Calculated properties

r²SCAN+U shifted to the HSE06 gap gives Li3MnF5 [P-1] a long-wavelength refractive index of 1.42, an ε$_{inf}$ of 2.03, a refractive index n (λ = 589 nm) of 1.43, a long-wavelength birefringence of 0.007, a birefringence Δn at 589 nm of 0.007 and an Abbe coefficient of 90.